With r2SCAN, we obtain for interstitial N in Pd (Fm-3m) (under 1 bar of N2, if no compound forms) (remark: this method missed its lab check on heats of solution; run without spin, though r2SCAN would give the crystal moments) a log10 of the nitrogen solubility (atoms per host atom) at 100 °C of -21.5, a log10 of the nitrogen solubility (atoms per host atom) at 400 °C of -13.7 and a log10 of the nitrogen solubility (atoms per host atom) at 800 °C of -10.0. With HSE06, we obtain for polar orthorhombic Hf0.5Zr0.5O2 with Ce substituting for 25% of the cations (stress-free, one quasi-random Hf12Zr12Ce8O64 cell) (remark: not checked against measurements; the polar phase is strongly distorted) a direction-averaged optical permittivity of 4.81.